DFT results

[HSE12s] Hf3ZrN3 (space group R3m), (11-20) surface, 6.4 Å film: electron work function = 3.46 eV
[HSE06 hybrid DFT] PtCu2, (001) surface slab, about 11 Å thick, with iron in place of the outermost copper: electron work function = 4.77 eV